Formula & Symmetry & System & Functional & Remark & Result \\
\hline
tetragonal Ru₂PtNiAl₄ & P4mm, tetragonal & Pd atom occupying a Ru lattice site (14-fold site), 1 in 8 & MACE-MPA-0 (machine-learned potential) & - & energy of substitution -0.6 eV \\
Pb2HgS3 & C2/m & - & PET-OMAD-S (machine-learned potential) & without LO-TO splitting & maximum zone-center phonon frequency (no LO-TO splitting) 274 1/cm \\
trigonal Hf₃Zr₃IrSb₂ & P31m, trigonal & Mo atom occupying a Zr lattice site, 1 in 9 & PBEsol & - & energy of substitution 1.9 eV \\
trigonal CoGa₂Al₆ & P31m, trigonal & neutral missing Ga atom, 54-atom cell, from the pure elements & AM05 & doubtful: it includes the strain energy of another functional's geometry & formation enthalpy 1.7 eV \\
Ga2Se2Te & I41md & In substituting for Ga, 1 in 12 & PBEsol & - & energy of substitution 0.2 eV \\
orthorhombic Mg₅Rh₆Cu & Immm, orthorhombic & (001) surface, 6.5 Å film & HSE06 & doubtful: it includes the strain energy of another functional's geometry & surface energy per unit area 1.8 J m-2 \\
orthorhombic Ir₃Zn₂Ga & Cmmm, orthorhombic & (010) surface, 19.1 Å film & PBEsol & - & surface energy per unit area 2.1 J m-2 \\
SnNb2MoS8 & P3m1 & - & MGGAC & doubtful: a missing or small moment may come from starting with too little spin, or none & density of states N(E) averaged over approximately E_F ± 0.4 eV 0.388 states/eV per atom; highest spin magnetic moment among all atomic sites 0.004 μB \\